With HSEsol, we obtain for LiSr8In14SbSe16S16 (space group Pm) a volume of 26.8 Å³ per atom.